{"compound": "BaSrCaMgGe2O8", "space_group": "P3m1", "method": "MACE-MPA-0 (machine-learned potential)", "formation energy per atom [eV atom⁻¹]": -2.60}